Computed values

With SevenNet-0 (machine-learned potential), we obtain for NaScSSe (R3m) (remark: without LO-TO splitting) a top optical phonon of 282 cm⁻¹.

With rVV10, we obtain for C32H22Br2O2 (P-1) (remark: without LO-TO splitting) a top optical phonon of 3126 cm⁻¹.

Calculations on TiTa3Co7Cu (P3m1) with PET-OMat-S (machine-learned potential) (remark: without LO-TO splitting) yield a top optical phonon of 358 cm⁻¹.

Calculations on Ti3MoPd2 (P-3m1) with MACE-MPA-0 (machine-learned potential) (remark: without LO-TO splitting) yield a top optical phonon of 237 cm⁻¹.

With SevenNet-l3i5 (machine-learned potential), we obtain for WTiPt2 (Cmmm) (remark: without LO-TO splitting) a top optical phonon of 208 cm⁻¹.

With SevenNet-0 (machine-learned potential), we obtain for Mg4RhPd2Ag (R-3m) (remark: without LO-TO splitting) a top optical phonon of 248 cm⁻¹.

Calculations on CrNi3 (Pmmn) with PET-OMat-S (machine-learned potential) (remark: without LO-TO splitting) yield a top optical phonon of 293 cm⁻¹.

With PET-MAD-S 1.6 (machine-learned potential), we obtain for Cs2LiRhF6 (P-3m1) (remark: without LO-TO splitting) a top optical phonon of 543 cm⁻¹.

Calculations on Ru6SiSb (P4/mmm) with MACE-MPA-0 (machine-learned potential) (remark: without LO-TO splitting) yield a top optical phonon of 222 cm⁻¹.

Calculations on Ag2HgSiSTe3 (Cm) with PET-MAD-S 1.6 (machine-learned potential) (remark: without LO-TO splitting) yield a top optical phonon of 516 cm⁻¹.

With MACE-MPA-0 (machine-learned potential), we obtain for Co4RuNiAl2 (Cmmm) (remark: without LO-TO splitting) a top optical phonon of 327 cm⁻¹.

Calculations on Mg4HgS5 (R-3m) with MACE-MPA-0 (machine-learned potential) (remark: without LO-TO splitting) yield a top optical phonon of 384 cm⁻¹.

With EAM (force field), we obtain for Ta4Co7Ag (R-3m) (remark: without LO-TO splitting) a top optical phonon of 408 cm⁻¹.

With PET-OMAD-S (machine-learned potential), we obtain for Zn2InP2 (I4/mmm) (remark: without LO-TO splitting) a top optical phonon of 259 cm⁻¹.

With HSE06+D3(BJ), we obtain for C10F8 (P21/c) (remark: without LO-TO splitting) a top optical phonon of 1724 cm⁻¹.

With PET-OMat-S (machine-learned potential), we obtain for Co2AgCu (P4mm) (remark: without LO-TO splitting) a top optical phonon of 254 cm⁻¹.

With PET-OMAD-S (machine-learned potential), we obtain for BiAsTe (Pnma) (remark: without LO-TO splitting) a top optical phonon of 214 cm⁻¹.

With EAM (force field), we obtain for Ta2PdNi3Al2 (P3m1) (remark: without LO-TO splitting) a top optical phonon of 318 cm⁻¹.

With DFT-PBEsol, we obtain for Mn3Al2Si (Cmmm) (remark: without LO-TO splitting) a top optical phonon of 378 cm⁻¹.

Calculations on In3BP3As (Amm2) with GFN1-xTB (tight binding) (remark: without LO-TO splitting) yield a top optical phonon of 515 cm⁻¹.

Calculations on Ti4CrS4 (I4/m) with MACE-MPA-0 (machine-learned potential) (remark: without LO-TO splitting) yield a top optical phonon of 286 cm⁻¹.

Calculations on Co6Ge5Al (Cmmm) with MACE-MPA-0 (machine-learned potential) (remark: without LO-TO splitting) yield a top optical phonon of 303 cm⁻¹.

Calculations on SrZnBiH (P3m1) with DFT-PBEsol (remark: without LO-TO splitting) yield a top optical phonon of 1255 cm⁻¹.

With DFT-PBEsol, we obtain for InAl4N4As (I-4) (remark: without LO-TO splitting) a top optical phonon of 661 cm⁻¹.

Calculations on C7H4BrNS (P2_1) with SevenNet-0+D3(BJ) (machine-learned potential) (remark: without LO-TO splitting) yield a top optical phonon of 3233 cm⁻¹.

Calculations on Ba2PbScTi2O9 (P-3m1) with DFT-HSE06 (remark: without LO-TO splitting) yield a top optical phonon of 736 cm⁻¹.

Calculations on TaV3Pd4 (Pmm2) with PET-OMat-S (machine-learned potential) (remark: without LO-TO splitting) yield a top optical phonon of 276 cm⁻¹.

With DFT-PBEsol, we obtain for MoWO6 (P4mm) (ε_biax = -3% in the (001) plane) (remark: without LO-TO splitting) a top optical phonon of 1095 cm⁻¹.

With DFT (LDA), we obtain for MnCdAl2 (I4/mmm) (remark: not the ground state; without LO-TO splitting) a top optical phonon of 347 cm⁻¹.

With DFT-PBEsol, we obtain for GaAl4PAs4 (Imm2) (remark: without LO-TO splitting) a top optical phonon of 426 cm⁻¹.

Calculations on NbSi5C6 (P-4m2) with PET-MAD-S 1.6 (machine-learned potential) (remark: without LO-TO splitting) yield a top optical phonon of 879 cm⁻¹.

With PET-MAD-S 1.6 (machine-learned potential), we obtain for TiMo3As8 (Pm) (remark: without LO-TO splitting) a top optical phonon of 284 cm⁻¹.